{"compound": "Zr3Te4Se2(001)", "space_group": "C2/m", "method": "r2SCAN+D4", "work function [eV]": 5.1}
{"compound": "Mg3W2Mo3N10(112)", "space_group": "Cmcm", "method": "r2SCAN", "work function [eV]": 5.0}
{"compound": "Ta5Nb2(21-31)", "space_group": "P6/mmm", "method": "r2SCAN", "work function [eV]": 3.8}
{"compound": "AuCu3-type YSn3", "space_group": "Pm-3m", "system": "(110) surface", "method": "r2SCAN", "work function [eV]": 3.7}
{"compound": "BeWN2(10-10)", "space_group": "P63mc", "method": "r2SCAN+rVV10", "work function [eV]": 4.2}
{"compound": "YRhSi2(021)", "space_group": "Cmcm", "method": "r2SCAN+rVV10", "work function [eV]": 3.4}
{"compound": "RhBi3", "space_group": "Pnma", "system": "(001) surface", "method": "r2SCAN+rVV10", "work function [eV]": 3.9}
{"compound": "HfTaC2(100)", "space_group": "I41/amd", "method": "r2SCAN", "work function [eV]": 3.3}
{"compound": "Ti3O(0001)", "space_group": "R-3c", "method": "r2SCAN", "work function [eV]": 4.4}
{"compound": "Ca2CoMnN2(112)", "space_group": "P42/mnm", "method": "r2SCAN", "work function [eV]": 2.8}
{"compound": "Sc3Al8Ge(112)", "space_group": "Pmmm", "method": "r2SCAN", "work function [eV]": 4.1}
{"compound": "Ni4SiTe2(0001)", "space_group": "R-3m", "system": "spin-paired calculation", "method": "r2SCAN", "work function [eV]": 4.5}
{"compound": "K2IrTaO6", "space_group": "Fm-3m", "system": "(110) surface", "method": "r2SCAN", "work function [eV]": 5.5}
{"compound": "Pt5Al2O4", "space_group": "R-3m", "system": "(01-15) surface", "method": "r2SCAN", "work function [eV]": 5.2}
{"compound": "CrTc2C2", "space_group": "P63/mmc", "system": "(10-10) surface, no spin", "method": "r2SCAN", "work function [eV]": 4.8}
{"compound": "Zr6N5(100)", "space_group": "I4/mmm", "method": "r2SCAN", "work function [eV]": 2.6}